{"formula": "hexagonal KAlGeO4", "sg": "P6_3", "xc": "DFT (r2SCAN)", "magnitude of e²qQ/h at the Al site [MHz]": 1.29, "Al NQR frequency ν_NQR (highest line) [MHz]": 0.387, "principal component of the electric field gradient at the germanium site [×10²¹ V/m²]": 1.42, "quadrupole asymmetry parameter for germanium": 0.00, "magnitude of e²qQ/h at the Ge site [MHz]": 6.71, "Ge NQR frequency ν_NQR (highest line) [MHz]": 1.12}